Simulation summary

Zr4HfCrN6 (C2/m) by DFT-r2SCAN => net spin moment 0.14 μB/atom
Ti2FeVMn4N2 (I4/mmm) by DFT-r2SCAN (remark: doubtful) => net spin moment 1.21 μB/atom
FeRu2LaO6 (R3), under biaxial strain of +1.2% in the (0001) plane by DFT-PBEsol => net spin moment 0.30 μB/atom
Ni4Pd4Fe (I4/mmm) by DFT-r2SCAN => net spin moment 0.83 μB/atom
MoPt3Co2 (P-6m2) by LAK => net spin moment 0.81 μB/atom
Cu5Ag4Co3 (P3m1) by DFT-HSE06 => net spin moment 0.53 μB/atom
AuIrMnV (Pmmm) by optB88-vdW (remark: doubtful) => net spin moment 0.42 μB/atom
Fe6BSi2 (P-62m), under biaxial strain of +3% in the (0001) plane by DFT-r2SCAN => net spin moment 1.49 μB/atom
TaVPt2Se8 (P-1) by DFT-HSE06 => net spin moment 0.17 μB/atom
Ru2InYO7 (Imma) by HSEsol (remark: not the ground state) => net spin moment 0.36 μB/atom
ReFe2Si3 (Cmmm) by MS-B86bl => net spin moment 0.70 μB/atom
GaNi2Co (P4/mmm) by DFT-r2SCAN => net spin moment 0.55 μB/atom